Computed values

Crystal & Symmetry & Theory & Remark & Total magnetic moment per atom [μB per atom] \\
\hline
BaFrH$_{6}$Rh & F$\bar{4}$3m & r2SCAN meta-GGA & - & 0.0 \\
WOsRh2 & P4/mmm & r2SCAN meta-GGA & - & 0.0 \\
CoRh2Zn & I-4m2 & r2SCAN meta-GGA & the magnetic order is undecided & 0.8 \\
Rb2MgGeS4 & C2 & r2SCAN+rVV10 & - & 0.0 \\